a single Sn adatom at a close-packed step of Rh(100) by transition-state theory on r2SCAN+rVV10 with PBEsol's prefactor (remark: this method missed its lab check on barriers; the program warned about an electronic state; the slab's magnetism may be an artefact; the prefactor is assumed, and may be tenfold off) → per-path rate constant for interlayer exchange down the step at 25 °C 2e-10 s⁻¹, per-path rate constant for interlayer exchange down the step at 100 °C 5.7e-06 s⁻¹, per-path rate constant for interlayer exchange down the step at 250 °C 0.67 s⁻¹, per-path rate constant for interlayer exchange down the step at 400 °C 430 s⁻¹
adsorbed Ni monomer at a type-B step (triangular microfacet) on Ag(111) by transition-state theory on PBEsol with r2SCAN+rVV10's prefactor (remark: the same calculation in r2SCAN+rVV10 missed its lab check on barriers; the prefactor is assumed, and may be tenfold off; only a scale, as the barrier is under 3 kT) → per-path rate constant for interlayer exchange down the step at 25 °C 1.1e+11 s⁻¹, per-path rate constant for interlayer exchange down the step at 100 °C 2e+11 s⁻¹, per-path rate constant for interlayer exchange down the step at 250 °C 4e+11 s⁻¹, per-path rate constant for interlayer exchange down the step at 400 °C 5.7e+11 s⁻¹